First-principles data

When WS2 with 10^20.6 tantalum dopant atoms per cubic centimetre, synthesized at 600 °C with the anion share set to 0.6 is calculated with VASP (PBEsol with hybrid band edges) (remark: an upper limit), the common logarithm of the compensating charge per cubic centimetre is 12.
When a polycrystal of Cu + 0.17% Nb with 60 nm grains separated by Σ5(310) boundaries is calculated with PBE segregation energy in McLean's isotherm, the solute concentration in the grain interior is 0.000 at%.